DFT results

Calculations on BaPtSi (space group P213) with r2SCAN meta-GGA yield a density of 8.04 g/cm³, an energy above competing phases of -170 meV/atom, a cohesive energy of 5.21 eV/atom and a states at Fermi level of 0.21 per eV per atom.
With r2SCAN meta-GGA, we obtain for ErNiIn (space group P-62m) a density of 9.73 g/cm³, an energy above competing phases of 6 meV/atom and a states at Fermi level of 0.83 per eV per atom.
With r2SCAN+U, we obtain for La2MoO6 (space group I41/acd, #142) a density of 5.78 g/cm³ and an energy above competing phases of -53 meV/atom.
With r2SCAN+rVV10, we obtain for ordered Hg0.5Zn0.5SnP2 (space group I-4, #82) a density of 5.50 g/cm³ and a cohesive energy of 3.07 eV/atom.